vdW-DF3-opt1 predicts that As2 Ca3 Hg2 P2 [No. 8] (remark: doubtful: it includes the strain energy of another functional's geometry) has an energy of mixing ΔE_mix (reference states: Ca₃Hg₂As₄ and Ca₃Hg₂P₄, both in space group C2/m) of 9.108 meV atom⁻¹.